Simulation summary

With HSE06+D3, we obtain for C10H4Cl2N2S in P-1, No. 2 a theoretical min. direct gap of 2.387 eV and a directionally averaged hole effective mass (harmonic mean) of 2.011 m_0.
Calculations on Li5NBr2 in Immm, No. 71 (+3% biaxial strain in the (001) plane) with r²SCAN yield a V/N of 17.9 A^3/atom.
With PET-OMat-S (machine-learned potential), we obtain for Pb2Si11C in Imm2, No. 44 a V/N of 21.1 A^3/atom.
With MS-B86bl, we obtain for YSc2As3 in I4/mmm (remark: doubtful: it includes the strain energy of another functional's geometry) a formation enthalpy of -1.47 eV atom⁻¹.